Relaxed structures from a DFT study of these cases:
- F on N's site with added H near the interface of Si3N4 on the polar faces of GaN
- F on N's site near the interface of Si3N4 on the polar faces of GaN

They can include metastable forms and reference structures, such as a clean host or a free molecule. Learned potentials proposed many of the starting structures, and made any amorphous part.

A periodic cell (FGa75H22N145Si50, charge +3), relaxed in r2SCAN:
293
Lattice="11.4786 0 0 -0.4415 11.4701 0 -0.2932 -0.2245 23.9293" pbc="T T T"
H 7.211 10.312 0.018
N 10.156 1.233 0.438
N 0.03 6.625 0.547
N 9.183 4.399 0.683
N 6.991 1.967 0.808
N 3.837 2.714 0.835
N 0.76 3.563 0.833
N 6.127 4.981 0.756
N 2.166 8.855 0.819
N 10.533 9.632 0.782
N 4.302 11.093 0.78
N 1.683 0.434 0.868
N 3.058 5.771 0.874
N 8.3 7.353 0.93
N 5.26 8.078 0.881
N 7.409 10.406 1.005
Ga 8.738 2.497 1.224
Ga 0.392 1.683 1.336
Ga 1.785 7.026 1.331
Ga 10.131 7.83 1.32
Ga 9.221 10.977 1.278
Ga 6.522 0.275 1.433
Ga 3.381 0.904 1.433
Ga 5.686 3.175 1.386
Ga 2.578 4.077 1.445
Ga 10.947 4.869 1.396
Ga 7.84 5.551 1.433
Ga 4.756 6.261 1.389
Ga 0.84 10.177 1.354
Ga 6.99 8.619 1.533
Ga 3.917 9.339 1.468
N 0.345 1.741 3.332
N 8.793 2.499 3.266
N 10.964 4.821 3.33
N 1.699 7.084 3.339
N 10.098 7.837 3.322
N 9.21 10.94 3.283
N 6.531 0.193 3.399
N 3.478 0.946 3.398
N 5.65 3.257 3.361
N 2.567 3.996 3.401
N 7.868 5.536 3.368
N 4.817 6.316 3.375
N 3.909 9.362 3.399
N 0.813 10.118 3.361
N 6.992 8.616 3.452
Ga 1.684 0.462 3.921
Ga 7.008 1.994 3.929
Ga 3.032 5.796 3.945
Ga 10.517 9.659 3.9
Ga 10.083 1.236 3.968
Ga 3.901 2.733 4.002
Ga 0.803 3.503 3.97
Ga 9.206 4.258 3.952
Ga 6.093 5.021 3.993
Ga -0.034 6.578 3.954
Ga 8.315 7.32 3.951
Ga 5.221 8.08 4.033
Ga 2.131 8.852 3.977
Ga 7.45 10.429 3.982
Ga 4.345 11.154 4.032
N 1.69 0.472 5.94
N 7.004 1.981 5.921
N 0.809 3.504 5.945
N 9.213 4.269 5.922
N 6.109 5.025 5.948
N 3.024 5.797 5.934
N 8.313 7.33 5.942
N 10.519 9.64 5.928
N 10.089 1.21 5.958
N 3.9 2.739 5.968
N -0.052 6.562 5.954
N 5.222 8.093 5.984
N 2.133 8.868 5.954
N 7.46 10.412 5.958
N 4.344 11.153 5.992
Ga 10.085 7.839 6.282
Ga 0.824 10.172 6.448
Ga 7.871 5.525 6.528
Ga 6.987 8.636 6.546
Ga 6.559 0.209 6.582
Ga 3.458 0.965 6.579
Ga 0.371 1.732 6.585
Ga 8.752 2.486 6.559
Ga 5.671 3.235 6.564
Ga 2.578 4.015 6.574
Ga 10.972 4.762 6.556
Ga 4.786 6.293 6.574
Ga 1.735 7.075 6.555
Ga 3.898 9.371 6.59
Ga 9.208 10.91 6.598
H 0.299 9.01 8.196
N 8.741 2.512 8.524
N 5.662 3.225 8.526
N 2.573 4.003 8.549
N 10.985 4.759 8.523
N 7.872 5.547 8.477
N 4.797 6.287 8.533
N 1.731 7.083 8.519
F 10.081 7.755 8.482
N 6.999 8.643 8.505
N 3.889 9.358 8.542
N 0.7 9.891 8.544
N 6.548 0.19 8.557
N 3.45 0.945 8.553
N 0.373 1.703 8.585
N 9.203 10.919 8.588
Ga 9.192 4.297 9.138
Ga 5.217 8.081 9.141
Ga 10.043 1.289 9.209
Ga 6.98 1.976 9.191
Ga 3.914 2.757 9.216
Ga 0.843 3.498 9.249
Ga 6.107 4.989 9.158
Ga 3.05 5.768 9.198
Ga 0.107 6.417 9.199
Ga 8.12 7.282 9.165
Ga 7.423 10.409 9.224
Ga 4.333 11.133 9.188
Ga 1.77 0.63 9.334
Ga 2.217 8.806 9.294
Ga 10.558 10.112 9.589
N 9.199 4.348 11.049
N -0.06 6.643 11.046
N 8.361 7.389 11.014
N 10.051 1.24 11.145
N 6.143 4.984 11.103
N 3.005 5.796 11.136
N 5.253 8.048 11.07
N 4.276 11.092 11.116
N 1.694 0.401 11.227
N 6.99 1.968 11.151
N 3.893 2.745 11.163
N 0.824 3.521 11.236
N 2.16 8.83 11.21
N 7.43 10.405 11.182
N 10.55 9.79 11.441
Ga 6.464 0.176 11.741
Ga 8.758 2.578 11.716
Ga 10.953 4.854 11.688
Ga 7.867 5.615 11.742
Ga 4.801 6.251 11.719
Ga 10.094 7.896 11.748
Ga 6.994 8.6 11.727
Ga 5.662 3.214 11.797
Ga 3.958 9.288 11.797
Ga 3.487 0.957 11.881
Ga 0.334 1.711 11.872
Ga 2.611 4.044 11.945
Ga 1.696 7.041 11.853
Ga 9.067 11.052 12.007
Ga 0.979 10.098 12.104
H 3.564 1.06 13.44
H 0.257 1.455 13.395
N 6.11 0.042 13.568
N 8.959 2.953 13.554
N 10.805 5.202 13.591
N 8.093 5.778 13.633
N 5.022 6.103 13.6
N 10.004 7.816 13.622
N 6.993 8.274 13.589
N 1.406 7.133 13.743
N 2.958 4.283 13.798
N 4.073 8.688 13.751
N 5.585 3.133 13.87
N 9.041 -0.009 13.961
H -0.007 4.532 14.027
N 1.58 9.817 13.974
H 6.558 3.394 14.083
Si 9.16 4.575 14.1
Si 8.408 7.423 14.168
Si 5.506 7.606 14.212
H 4.274 9.616 14.161
Si -0.21 6.838 14.286
Si 4.561 4.654 14.372
H 0.467 2.644 14.476
Si 2.398 8.33 14.507
H 9.341 10.97 14.534
Si 5.643 1.357 14.643
Si 6.964 11.182 14.645
Si 8.855 1.734 14.743
N 0.558 3.41 15.142
N 7.288 1.382 15.314
Si 2.184 3.909 15.277
Si 0.9 10.602 15.272
N 1.529 0.808 15.508
N 10.674 10.645 15.679
N 3.383 2.74 15.84
N 9.213 4.322 15.757
N 4.672 0.467 15.912
N 10.122 1.84 15.914
N 5.703 7.647 15.912
N 8.478 7.863 15.858
N 6.591 10.169 15.93
N -0.383 6.789 16.018
N 4.716 4.837 16.091
Si 10.633 3.463 16.189
N 2.814 8.037 16.173
Si -0.089 0.802 16.304
Si 3.03 1.182 16.286
H 9.033 5.095 16.386
N 1.959 5.262 16.392
Si 7.047 8.586 16.458
Si 9.809 7.581 16.913
Si 4.385 7.924 16.915
N 1.291 10.015 16.894
Si 5.278 10.862 16.941
Si 4.546 3.344 16.994
H 6.456 2.088 17.102
Si 3.449 5.396 17.211
Si 0.511 5.751 17.166
Si -0.363 10.188 17.307
N 4.25 9.575 17.531
N 11.09 4.21 17.622
Si 2.515 9.165 17.619
N 5.702 2.366 17.733
H 6.816 6.038 17.842
N 2.594 1.353 17.926
N 10.302 8.91 17.947
N -0.134 0.308 18.01
N 9.402 6.424 18.09
N 4.069 6.697 18.108
N 6.857 0.116 18.179
N 3.494 4 18.197
N 7.09 8.763 18.161
H 2.063 0.606 18.347
N 0.611 6.749 18.592
H 8.731 2.139 18.695
Si 7.93 5.982 18.802
Si 2.675 2.728 18.941
Si 7.377 10.357 18.892
N 9.655 2.2 19.117
Si 10.069 3.881 19.064
Si 5.913 1.268 19.166
N 8.363 4.418 19.342
N 2.112 8.847 19.343
Si 10.366 0.678 19.424
Si 10.572 6.507 19.379
N 8.985 10.667 19.507
Si 6.507 8.117 19.729
Si 10.114 9.291 19.656
Si 4.283 6.27 19.836
Si 1.612 7.264 19.95
N 4.981 -0.079 19.957
N 1.306 3.022 19.971
N 3.827 2.288 20.112
N 10.938 4.974 20.083
N 5.434 4.894 20.172
N 2.571 5.855 20.276
N 7.503 6.853 20.254
N 9.902 7.764 20.324
N 4.898 7.917 20.279
N 6.646 9.746 20.326
N 6.41 2.463 20.381
Si 7.12 4.029 20.438
N 2.146 0.314 20.506
Si 1.137 4.65 20.616
N -0.024 9.882 20.608
Si 1.72 10.06 20.592
Si 3.779 0.731 20.795
Si 4.902 3.359 20.757
Si 4.785 9.724 20.811
N 10.993 0.931 21.136
Si 1.134 1.591 21.054
H -0.384 10.695 21.124
Si 8.696 7.368 21.476
H 0.168 8.231 21.527
N 0.709 7.366 21.569
N 3.139 9.869 21.686
Si 7.266 10.087 21.923
N 8.365 0.281 22.142
N 7.364 4.3 22.177
N 0.782 4.826 22.328
N 8.211 8.739 22.338
H 7.555 0.834 22.445
N 4.514 3.635 22.413
N 9.549 6.023 22.37
N 5.535 10.139 22.415
N 4.079 0.936 22.474
Si 9.802 1.258 22.48
N 1.674 2.29 22.543
N 10.12 3.031 22.518
H 5.492 6.128 22.564
Si -0.162 6.232 22.637
Si 8.97 4.393 22.828
Si 5.784 4.726 22.928
Si 3.427 2.404 23.037
Si 0.38 3.347 23.034
Si 4.054 10.823 22.953
H 1.933 8.632 23.725
H 10.162 9.382 23.688
H 7.955 7.29 23.846
H 5.007 7.911 23.789

A periodic cell (FGa75H22N145Si50, charge +3), relaxed in r2SCAN:
293
Lattice="11.4786 0 0 -0.4415 11.4701 0 -0.2932 -0.2245 23.9293" pbc="T T T"
H 7.147 10.321 0.014
N 10.154 1.235 0.434
N 0.03 6.612 0.545
N 9.179 4.394 0.681
N 6.984 1.963 0.807
N 3.832 2.708 0.835
N 0.759 3.552 0.83
N 6.119 4.975 0.754
N 2.166 8.845 0.806
N 10.522 9.622 0.796
N 4.294 11.088 0.783
N 1.681 0.434 0.853
N 3.053 5.763 0.868
N 8.282 7.341 0.922
N 5.248 8.072 0.877
N 7.388 10.404 0.995
Ga 8.729 2.496 1.224
Ga 9.189 10.991 1.226
Ga 0.39 1.677 1.34
Ga 1.786 7.019 1.331
Ga 10.116 7.791 1.27
Ga 0.858 10.177 1.309
Ga 6.505 0.278 1.441
Ga 3.376 0.902 1.439
Ga 5.678 3.17 1.386
Ga 2.575 4.071 1.447
Ga 10.944 4.849 1.393
Ga 7.828 5.535 1.431
Ga 4.749 6.253 1.389
Ga 6.975 8.615 1.523
Ga 3.912 9.337 1.475
N 0.345 1.726 3.333
N 8.787 2.491 3.265
N 10.959 4.805 3.323
N 1.699 7.086 3.335
N 10.083 7.811 3.324
N 9.187 10.939 3.276
N 6.518 0.191 3.402
N 3.461 0.938 3.402
N 5.641 3.248 3.359
N 2.561 3.992 3.401
N 7.859 5.523 3.361
N 4.811 6.311 3.373
N 6.978 8.613 3.441
N 3.893 9.36 3.404
N 0.809 10.113 3.361
Ga 10.506 9.641 3.609
Ga 7 1.992 3.94
Ga -0.018 6.549 3.945
Ga 8.277 7.304 3.944
Ga 1.675 0.455 3.968
Ga 10.084 1.242 3.974
Ga 3.893 2.726 4.011
Ga 0.803 3.49 3.98
Ga 9.201 4.251 3.956
Ga 6.081 5.011 3.997
Ga 3.028 5.79 3.956
Ga 5.206 8.075 4.038
Ga 2.123 8.846 4.006
Ga 7.423 10.421 3.985
Ga 4.331 11.153 4.045
N 7.001 1.98 5.924
N 0.812 3.485 5.946
N 9.211 4.27 5.921
N 6.098 5.019 5.947
N 3.019 5.798 5.936
N -0.032 6.524 5.927
N 8.286 7.313 5.921
N 1.685 0.449 5.958
N 10.091 1.222 5.952
N 3.895 2.738 5.969
N 5.224 8.09 5.982
N 2.135 8.867 5.967
N 7.444 10.41 5.951
N 4.335 11.153 5.996
Ga 10.067 7.723 6.238
N 10.517 9.582 6.318
Ga 7.854 5.508 6.539
Ga 6.54 0.214 6.597
Ga 3.455 0.972 6.612
Ga 0.382 1.72 6.628
Ga 8.745 2.495 6.573
Ga 5.662 3.232 6.58
Ga 2.578 4.016 6.591
Ga 10.979 4.734 6.572
Ga 4.781 6.292 6.585
Ga 1.735 7.079 6.578
Ga 6.982 8.633 6.562
Ga 3.907 9.369 6.609
Ga 0.912 10.172 6.647
Ga 9.133 10.985 6.629
H 10.463 9.477 7.337
N 8.749 2.51 8.529
N 5.665 3.231 8.533
N 10.989 4.766 8.526
N 7.87 5.547 8.479
N 4.797 6.295 8.537
N 1.721 7.105 8.523
F 10.062 7.701 8.467
N 7.002 8.645 8.508
N 3.881 9.363 8.549
N 6.558 0.189 8.561
N 3.464 0.973 8.569
N 0.389 1.716 8.605
N 2.577 4.022 8.555
N 0.824 10.155 8.637
N 9.216 10.921 8.611
Ga 9.198 4.299 9.144
Ga 10.069 1.295 9.228
Ga 6.984 1.979 9.2
Ga 3.906 2.758 9.228
Ga 6.103 4.993 9.167
Ga 3.043 5.791 9.207
Ga 0.1 6.436 9.198
Ga 8.121 7.282 9.175
Ga 5.206 8.092 9.15
Ga 7.437 10.41 9.241
Ga 4.328 11.144 9.193
Ga 1.762 0.492 9.317
Ga 0.854 3.489 9.262
Ga 2.148 8.863 9.274
Ga 10.648 10.093 9.558
N -0.06 6.653 11.047
N 8.364 7.397 11.021
N 9.202 4.355 11.053
N 6.149 4.995 11.107
N 3.007 5.813 11.141
N 5.257 8.056 11.074
N 4.28 11.102 11.121
N 10.062 1.254 11.156
N 6.996 1.973 11.157
N 3.902 2.768 11.173
N 0.83 3.538 11.244
N 2.155 8.843 11.207
N 7.436 10.409 11.188
N 1.72 0.439 11.276
N 10.564 9.798 11.425
Ga 6.469 0.176 11.743
Ga 8.766 2.582 11.722
Ga 10.958 4.865 11.689
Ga 7.873 5.623 11.746
Ga 4.803 6.26 11.723
Ga 10.102 7.915 11.747
Ga 6.996 8.607 11.733
Ga 5.67 3.225 11.802
Ga 1.696 7.061 11.849
Ga 3.952 9.294 11.787
Ga 3.498 0.981 11.891
Ga 0.355 1.723 11.884
Ga 2.614 4.059 11.947
Ga 9.086 11.055 11.991
Ga 0.993 10.128 12.106
H 0.213 1.501 13.41
H 3.698 1.109 13.457
N 6.114 0.021 13.566
N 8.953 2.961 13.561
N 10.806 5.208 13.595
N 8.096 5.785 13.638
N 5.026 6.105 13.604
N 10.008 7.824 13.624
N 6.995 8.279 13.595
N 1.409 7.137 13.745
N 2.962 4.285 13.803
N 4.075 8.688 13.752
N 5.592 3.139 13.871
N 9.043 -0.005 13.958
H -0.005 4.54 14.028
N 1.591 9.821 13.981
H 6.563 3.393 14.094
Si 9.16 4.581 14.104
Si 8.412 7.429 14.168
Si 5.507 7.609 14.213
H 4.277 9.618 14.153
Si -0.207 6.844 14.285
Si 4.567 4.654 14.372
H 0.462 2.656 14.47
Si 2.402 8.333 14.506
H 9.343 10.975 14.526
Si 5.623 1.344 14.619
Si 6.968 11.181 14.644
Si 8.848 1.735 14.741
N 0.56 3.412 15.149
N 7.277 1.38 15.304
Si 2.186 3.909 15.278
Si 0.905 10.604 15.274
N 1.53 0.811 15.508
N 10.678 10.645 15.681
N 3.385 2.739 15.845
N 9.215 4.329 15.762
N 4.669 0.46 15.912
N 10.116 1.842 15.917
N 5.706 7.647 15.915
N 8.482 7.865 15.861
N 6.597 10.17 15.935
N -0.379 6.792 16.021
N 4.722 4.834 16.095
Si 10.631 3.464 16.189
N 2.817 8.038 16.178
Si -0.09 0.804 16.297
Si 3.031 1.179 16.285
H 9.043 5.107 16.388
N 1.964 5.26 16.398
Si 7.049 8.586 16.458
Si 9.813 7.584 16.912
Si 4.388 7.924 16.917
N 1.295 10.022 16.902
Si 5.279 10.861 16.937
Si 4.552 3.341 16.993
H 6.449 2.072 17.091
Si 3.456 5.393 17.212
Si 0.514 5.751 17.164
Si -0.359 10.192 17.307
N 4.255 9.574 17.538
N 11.09 4.21 17.625
Si 2.519 9.167 17.618
N 5.706 2.359 17.733
H 6.815 6.04 17.848
N 2.599 1.35 17.928
N 10.309 8.911 17.95
N -0.135 0.311 18.009
N 9.403 6.427 18.092
N 4.074 6.695 18.111
N 6.862 0.113 18.182
N 3.502 3.999 18.202
N 7.095 8.761 18.164
H 2.059 0.605 18.343
N 0.613 6.747 18.595
H 8.742 2.139 18.67
Si 7.933 5.984 18.803
Si 2.678 2.726 18.938
Si 7.381 10.354 18.893
N 9.651 2.201 19.122
Si 10.071 3.881 19.063
Si 5.921 1.265 19.163
N 8.364 4.42 19.344
N 2.116 8.845 19.345
Si 10.366 0.678 19.417
Si 10.573 6.506 19.378
N 8.988 10.665 19.511
Si 6.508 8.115 19.727
Si 10.119 9.291 19.656
Si 4.285 6.269 19.835
Si 1.616 7.262 19.947
N 4.987 -0.081 19.963
N 1.306 3.02 19.968
N 3.822 2.288 20.119
N 10.938 4.974 20.087
N 5.436 4.894 20.179
N 2.573 5.852 20.278
N 7.505 6.854 20.259
N 9.907 7.763 20.327
N 4.901 7.916 20.283
N 6.65 9.742 20.33
N 6.409 2.462 20.382
Si 7.119 4.029 20.435
N 2.15 0.309 20.508
Si 1.14 4.648 20.611
N -0.021 9.879 20.615
Si 1.723 10.056 20.592
Si 3.782 0.731 20.795
Si 4.901 3.357 20.756
Si 4.788 9.722 20.811
Si 1.137 1.588 21.048
N 10.994 0.931 21.133
H -0.38 10.695 21.126
Si 8.699 7.369 21.474
H 0.171 8.229 21.529
N 0.713 7.364 21.573
N 3.142 9.863 21.691
Si 7.27 10.083 21.923
N 8.368 0.278 22.145
N 7.362 4.298 22.178
N 0.786 4.821 22.327
N 8.221 8.739 22.348
H 7.555 0.833 22.44
N 4.512 3.632 22.414
N 9.549 6.022 22.375
N 5.54 10.135 22.421
N 4.08 0.932 22.477
Si 9.804 1.261 22.464
N 1.674 2.285 22.541
N 10.12 3.03 22.517
H 5.491 6.127 22.567
Si -0.159 6.224 22.626
Si 8.968 4.391 22.824
Si 5.78 4.723 22.923
Si 3.426 2.399 23.035
Si 0.383 3.341 23.029
Si 4.053 10.819 22.952
H 1.947 8.614 23.712
H 10.143 9.369 23.7
H 7.928 7.276 23.838
H 4.986 7.905 23.786

A periodic cell (FGa75H22N145Si50, charge +2, net moment 1 μB), relaxed in r2SCAN:
293
Lattice="11.4786 0 0 -0.4415 11.4701 0 -0.2932 -0.2245 23.9293" pbc="T T T"
H 7.221 10.349 0.005
N 10.158 1.229 0.441
N 0.027 6.63 0.538
N 9.176 4.399 0.675
N 6.119 4.984 0.746
N 6.983 1.968 0.791
N 3.834 2.719 0.833
N 0.75 3.574 0.832
N 3.054 5.773 0.843
N 2.166 8.863 0.792
N 10.526 9.638 0.756
N 4.297 11.094 0.778
N 8.29 7.356 0.911
N 5.245 8.081 0.863
N 1.674 0.464 1.008
N 7.41 10.415 0.994
Ga 8.722 2.506 1.243
Ga 1.784 7.024 1.333
Ga 10.118 7.832 1.322
Ga 9.216 10.978 1.302
Ga 6.532 0.28 1.448
Ga 0.314 1.76 1.39
Ga 5.694 3.186 1.397
Ga 10.933 4.885 1.399
Ga 7.832 5.553 1.427
Ga 4.747 6.263 1.392
Ga 0.817 10.107 1.368
Ga 3.463 0.934 1.477
Ga 2.575 4.092 1.455
Ga 6.978 8.625 1.513
Ga 3.915 9.338 1.479
N 0.349 1.737 3.339
N 8.793 2.5 3.266
N 10.958 4.819 3.318
N 7.859 5.529 3.346
N 1.699 7.103 3.319
N 10.095 7.847 3.302
N 0.811 10.142 3.323
N 9.212 10.94 3.285
N 6.527 0.199 3.398
N 3.463 0.948 3.403
N 5.643 3.255 3.357
N 2.56 4.006 3.397
N 4.807 6.319 3.364
N 6.974 8.627 3.42
N 3.896 9.371 3.397
Ga -0.034 6.58 3.95
Ga 8.293 7.321 3.929
Ga 10.519 9.662 3.939
Ga 1.678 0.459 4.009
Ga 10.073 1.232 4.002
Ga 7.005 1.998 3.959
Ga 3.895 2.748 4.027
Ga 0.799 3.518 4.001
Ga 9.201 4.266 3.972
Ga 6.086 5.025 4.002
Ga 3.022 5.811 3.969
Ga 5.214 8.084 4.039
Ga 2.121 8.866 4.009
Ga 7.447 10.426 3.997
Ga 4.346 11.153 4.058
N 7.006 1.985 5.927
N 9.211 4.274 5.928
N 6.092 5.023 5.942
N 3.009 5.81 5.935
N -0.049 6.558 5.903
N 8.271 7.32 5.865
N 10.53 9.629 5.933
N 1.681 0.455 5.96
N 10.094 1.206 5.964
N 3.89 2.744 5.969
N 0.801 3.508 5.952
N 5.209 8.098 5.974
N 2.116 8.887 5.956
N 7.463 10.41 5.953
N 4.343 11.163 5.995
Ga 10.059 7.819 6.247
Ga 7.856 5.53 6.54
Ga 6.984 8.627 6.545
Ga 6.565 0.206 6.603
Ga 3.448 0.969 6.626
Ga 0.377 1.733 6.637
Ga 8.76 2.486 6.587
Ga 5.665 3.235 6.587
Ga 2.571 4.027 6.601
Ga 10.974 4.785 6.592
Ga 4.774 6.299 6.588
Ga 1.71 7.095 6.574
Ga 3.886 9.377 6.607
Ga 0.811 10.157 6.646
Ga 9.219 10.896 6.634
F 9.773 7.263 8.084
N 8.767 2.49 8.536
N 5.66 3.214 8.533
N 10.997 4.807 8.549
N 7.816 5.497 8.483
N 4.783 6.293 8.536
N 1.713 7.12 8.518
N 6.995 8.63 8.495
N 3.89 9.369 8.543
N 6.576 0.18 8.561
N 3.477 0.987 8.571
N 0.395 1.74 8.604
N 2.575 4.031 8.557
N 0.872 10.226 8.598
N 9.26 10.875 8.6
Ga 9.202 4.294 9.136
Ga 5.205 8.093 9.14
Ga 10.092 1.236 9.216
Ga 6.998 1.973 9.195
Ga 3.901 2.761 9.226
Ga 6.081 4.976 9.165
Ga 3.019 5.808 9.202
Ga 0.047 6.545 9.221
Ga 8.097 7.246 9.156
Ga 2.134 8.895 9.244
Ga 7.474 10.393 9.217
Ga 4.336 11.15 9.182
Ga 1.756 0.499 9.303
Ga 0.838 3.516 9.259
H 10.785 8.296 9.416
Ga 10.67 9.867 9.485
N 8.381 7.392 11.006
N 10.067 1.258 11.148
N 9.203 4.348 11.053
N 6.15 4.994 11.108
N 3.009 5.816 11.142
N -0.053 6.619 11.102
N 5.261 8.055 11.07
N 4.289 11.1 11.113
N 6.997 1.967 11.156
N 3.907 2.775 11.174
N 0.835 3.533 11.247
N 2.146 8.849 11.194
N 7.454 10.404 11.174
N 1.744 0.452 11.28
N 10.582 9.835 11.475
Ga 6.486 0.161 11.726
Ga 8.774 2.573 11.71
Ga 10.961 4.851 11.693
Ga 7.884 5.622 11.731
Ga 4.804 6.258 11.713
Ga 10.126 7.945 11.741
Ga 7.01 8.603 11.716
Ga 5.678 3.225 11.794
Ga 1.695 7.064 11.845
Ga 3.944 9.29 11.764
Ga 3.514 0.984 11.876
Ga 0.361 1.717 11.87
Ga 2.61 4.062 11.936
Ga 9.123 11.046 11.965
Ga 0.972 10.141 12.09
H 0.207 1.513 13.402
H 3.794 1.133 13.455
N 6.11 -0.009 13.552
N 8.944 2.951 13.56
N 10.799 5.191 13.608
N 8.088 5.774 13.634
N 5.017 6.098 13.602
N 10.004 7.81 13.63
N 6.994 8.27 13.587
N 4.072 8.677 13.746
N 2.955 4.273 13.804
N 1.409 7.131 13.752
N 5.585 3.135 13.866
N 9.029 -0.004 13.957
H -0.014 4.525 14.036
N 1.602 9.821 13.985
H 6.556 3.381 14.099
Si 9.152 4.569 14.1
H 4.277 9.613 14.133
Si 8.411 7.416 14.156
Si 5.504 7.602 14.2
Si -0.211 6.832 14.276
Si 4.561 4.644 14.363
H 0.45 2.648 14.464
Si 2.401 8.331 14.499
H 9.328 10.97 14.512
Si 5.589 1.322 14.579
Si 6.959 11.174 14.634
Si 8.829 1.721 14.731
N 0.554 3.39 15.16
N 7.249 1.371 15.29
Si 2.179 3.895 15.273
Si 0.903 10.592 15.271
N 1.52 0.8 15.513
N 10.675 10.631 15.682
N 3.375 2.726 15.849
N 9.203 4.318 15.764
N 4.654 0.442 15.907
N 10.096 1.828 15.921
N 5.701 7.637 15.908
N 8.475 7.852 15.859
N 6.592 10.162 15.931
N -0.382 6.779 16.022
N 4.715 4.821 16.093
Si 10.617 3.449 16.185
N 2.814 8.03 16.179
Si -0.103 0.794 16.287
Si 3.022 1.165 16.285
H 9.041 5.103 16.381
N 1.958 5.245 16.401
Si 7.044 8.576 16.447
Si 9.809 7.573 16.903
Si 4.385 7.913 16.91
N 1.293 10.017 16.908
Si 5.271 10.85 16.923
Si 4.543 3.328 16.986
H 6.424 2.044 17.069
Si 3.452 5.38 17.207
Si 0.507 5.74 17.158
Si -0.362 10.183 17.304
N 4.255 9.562 17.542
N 11.081 4.195 17.625
Si 2.518 9.155 17.609
N 5.697 2.343 17.726
H 6.809 6.03 17.842
N 2.59 1.338 17.933
N 10.306 8.9 17.947
N -0.145 0.301 18.009
N 9.399 6.419 18.091
N 4.07 6.683 18.108
N 6.858 0.102 18.178
N 3.498 3.987 18.204
N 7.09 8.749 18.158
H 2.035 0.598 18.336
H 8.746 2.126 18.646
N 0.609 6.732 18.595
Si 7.928 5.976 18.796
Si 2.671 2.715 18.939
Si 7.374 10.341 18.884
N 9.639 2.189 19.13
Si 10.062 3.87 19.058
Si 5.922 1.254 19.153
N 8.357 4.411 19.339
N 2.115 8.832 19.344
Si 10.355 0.665 19.412
Si 10.568 6.494 19.373
N 8.979 10.651 19.512
Si 10.113 9.277 19.648
Si 6.503 8.106 19.72
Si 4.278 6.261 19.828
Si 1.61 7.25 19.943
N 4.981 -0.084 19.962
N 1.303 3.008 19.988
N 3.802 2.284 20.133
N 10.93 4.961 20.085
N 5.43 4.886 20.174
N 2.567 5.841 20.278
N 7.5 6.844 20.253
N 9.905 7.752 20.324
N 4.896 7.907 20.282
N 6.641 9.735 20.323
N 6.397 2.455 20.375
Si 7.112 4.022 20.43
N 2.14 0.297 20.514
Si 1.129 4.641 20.611
N -0.026 9.867 20.609
Si 1.718 10.041 20.584
Si 4.894 3.35 20.749
Si 3.773 0.723 20.793
Si 4.785 9.715 20.803
Si 1.122 1.571 21.05
N 10.982 0.915 21.136
H -0.388 10.684 21.115
Si 8.695 7.357 21.468
H 0.164 8.213 21.525
N 0.71 7.351 21.571
N 3.138 9.858 21.689
Si 7.267 10.075 21.915
N 8.36 0.272 22.15
N 7.355 4.292 22.172
N 0.781 4.806 22.327
N 8.217 8.732 22.332
N 4.505 3.628 22.409
N 9.546 6.011 22.365
N 5.537 10.129 22.414
H 7.552 0.817 22.472
N 4.064 0.922 22.479
Si 9.793 1.252 22.471
N 10.11 3.021 22.516
N 1.645 2.233 22.576
H 5.482 6.123 22.552
Si -0.163 6.219 22.635
Si 8.959 4.388 22.823
Si 5.776 4.723 22.92
Si 4.059 10.813 22.948
Si 3.432 2.397 23.037
Si 0.361 3.335 23.033
H 1.94 8.625 23.698
H 10.132 9.381 23.664
H 7.95 7.291 23.828
H 4.979 7.91 23.771
